DFT results

rearrangement of adsorbed Ta(NH2)Cl4 to adsorbed Ta(HCl)(NH)Cl3 on the N-terminated (10-11) surface of ε-TaN by harmonic transition-state theory on optB88-vdW//rev-vdW-DF2 (remark: the same calculation in rev-vdW-DF2 missed its lab check on barriers; a bond is so stretched that an adsorbate may be little more than its pieces; the barrier may be far too high, as the path may not begin at the reactant's lowest pose) → lg(k_fwd/s⁻¹) at 200 °C -2.7, lg(k_fwd/s⁻¹) at 300 °C 0.2, lg(k_fwd/s⁻¹) at 400 °C 2.2